Simulation summary

Ti5Au2Al (I4/mmm) / optB88-vdW (remark: doubtful: it includes the strain energy of another functional's geometry) / formation energy: -0.38 eV/atom
HgN2 (C2/m) / LDA (remark: doubtful: it includes the strain energy of another functional's geometry) / formation energy: 0.11 eV/atom
HfTi5Ni4Zn2 (I4/mmm) / r²SCAN / formation energy: -0.30 eV/atom
Mg2PdAl (P63/mmc) / mBEEF (remark: doubtful: it includes the strain energy of another functional's geometry) / formation energy: -0.59 eV/atom
CaAuInGa (C2/m) / PET-OMAD-S (machine-learned potential) / formation energy: -0.60 eV/atom
Mg2Cd2S3Se (Pmmm) / SOGGA11 / formation energy: -0.95 eV/atom
Ti3VPd8 (C2/m) / HSE06 (remark: doubtful: it includes the strain energy of another functional's geometry) / formation energy: -0.70 eV/atom
BaYZn2Ge2 (P-3m1) / rev-vdW-DF2 (remark: doubtful: it includes the strain energy of another functional's geometry) / formation energy: -0.59 eV/atom
Hf2VS6 (R-3), two-dimensional structure, 1 layer / r²SCAN+D3(BJ) / formation energy: -1.48 eV/atom
ZnCd3SSe2Te (Amm2) / PBEsol / formation energy: -0.50 eV/atom
Y4P2TeSe (C2/m) / MS-PBEl (remark: doubtful: it includes the strain energy of another functional's geometry) / formation energy: -1.75 eV/atom
Zr4N (Cmce) / PET-OMat-S (machine-learned potential) / formation energy: -0.78 eV/atom
Y2IrGa3 (P63/mmc) / MACE-MPA-0 (machine-learned potential) / formation energy: -0.75 eV/atom
ordered CdSe0.2Te0.8 (I-4) / PBEsol / formation energy: -0.41 eV/atom
TiSnS4 (P21/c) / LDA / formation energy: -0.82 eV/atom
CsLaTeS (P1) / PBEsol / formation energy: -1.66 eV/atom
Sb4SeTe5 (R3m) / PET-MAD-S 1.6+D3(BJ) (machine-learned potential) / formation energy: -0.17 eV/atom
Ti4InC2P (P-6m2) / PBEsol / formation energy: -0.93 eV/atom
RuNi4Ga5 (P4/mmm) / r²SCAN-L (remark: doubtful: it includes the strain energy of another functional's geometry) / formation energy: -0.33 eV/atom
Zr2V3Al (R-3m) / r²SCAN+SOC / formation energy: -0.12 eV/atom
Cs2RbKCd4P4 (C2/m) / AM05 (remark: doubtful: it includes the strain energy of another functional's geometry) / formation energy: -0.36 eV/atom
MoWCo3Pt4 (Cm) / PET-OMat-S (machine-learned potential) / formation energy: -0.18 eV/atom
α-Ge3N4 / HSE06 (remark: doubtful: it includes the strain energy of another functional's geometry) / formation energy: -0.09 eV/atom [measured: Ge3N4 (phase not stated): formation enthalpy = -15.7 kcal/mol (298 K)]
Pb3CdSSe3 (Cm) / LDA (remark: doubtful: it includes the strain energy of another functional's geometry) / formation energy: -0.52 eV/atom
PdTeI (P42/mmc) / r²SCAN / formation energy: -0.44 eV/atom
SrMg2InSn (I4mm) / PBEsol / formation energy: -0.42 eV/atom
Th2Al2C3 (Pnnm) / PET-MAD-S 1.6 (machine-learned potential) / formation energy: -0.49 eV/atom
Sr2Ca3Bi2O2 (P-4m2) / SevenNet-0 (machine-learned potential) / formation energy: -1.77 eV/atom
ordered Sn0.75Si0.25O2 (P3m1) / PBEsol / formation energy: -1.61 eV/atom
Nb4InTe4Se4 (F-43m) / PBEsol / formation energy: -0.64 eV/atom
CaSb2F12 (P-1) / MS1 (remark: doubtful: it includes the strain energy of another functional's geometry) / formation energy: -2.60 eV/atom
ordered Ba0.5Sr0.5Hg2 (F-43m) / HSE06 (remark: doubtful: it includes the strain energy of another functional's geometry) / formation energy: -0.41 eV/atom